Calculated properties

Q: What does HSE06 hybrid DFT give for a (11-20)-oriented SrCoAsO6 surface in #149 (t_film = 4.9 Å)?
A: The avg. NN distance r_NN is 1.784 Å, the extent of the slab's atomic coordinates along the surface normal is 4.543 Å and the shortest interatomic distance d_min is 1.614 Å.

Q: What does HISS+SOC give for a film, in (101) orientation, of SrNi2Ga2 (~12 Å thick, indexed on the ordered crystal's axes, outermost Ga replaced by Al)?
A: The DOS within ~0.2 eV of E_F is 0.383 states/eV per atom.

Task: estimate the r²SCAN+D3(BJ) result for a neutral sulfur-site vacancy (V(S)) (site 2 of 5) in TaW3S5Se3 in #6 (24 atoms per supercell).
Answer: DOS within ~0.4 eV of E_F 0.263 states/eV per atom

Q: What does r2SCAN meta-GGA give for a neutral copper-site vacancy (V(Cu)) in LuCu2O4 in #88 (28 atoms per supercell)?
A: The DOS within ~0.4 eV of E_F is 0.172 states/eV per atom, the spin polarization near the Fermi level is 24.80 %, the total magnetization of the cell is 0.999 μ_B and the maximum spin magnetic moment on a single atom is 0.517 μ_B.

Q: What does DFT-LDA give for a (100)-oriented ordered Mg0.2Cd0.2Zn0.6Te surface in #44 (t_film = 4.4 Å)?
A: The EA is 3.28 eV.

Task: estimate the BLYP result for the (110) surface of AgBiF4 in I41md (10.8 Å film).
Answer: IP 6.49 eV

Q: What does r²SCAN+D3(BJ)-ATM give for copper at the calcium position (Cu(Ca)) in orthorhombic calcium titanium trioxide in #62 (1 out of 8)?
A: The total magnetization of the cell is 1 μ_B and the maximum spin magnetic moment on a single atom is 0.661 μ_B.

Q: What does r²SCAN+rVV10 give for a neutral mercury-site vacancy (V(Hg)) in Hg2NiTeO6 in #148 (supercell size: 40 atoms, reference: pure elements) (remark: not the ground state; doubtful: it includes the strain energy of another functional's geometry)?
A: The E_f is 3.48 eV.

Q: What does rev-vdW-DF2 give for Ta2Sn3SSe9 in #156?
A: The DOS within ~0.4 eV of E_F is 0.303 states/eV per atom.

Q: What does HSE06 hybrid DFT give for arsenic at the germanium position (As(Ge)) in La5Rh2Ge in #69 (1 out of 4)?
A: The DOS within ~0.4 eV of E_F is 0.722 states/eV per atom.

Task: estimate the HSE12s result for Ni substituting for Mg (site 1 of 2) in Mg3Sc9O2 in P-3m1 (1 in 6).
Answer: DOS within ~0.4 eV of E_F 0.676 states/eV per atom

Task: estimate the r²SCAN+D3(BJ) result for a (010)-oriented ordered Cd0.25Zn0.75Se0.5Te0.5 surface in #8 (t_film = 6.3 Å).
Answer: calculated electronic band gap 2.40 eV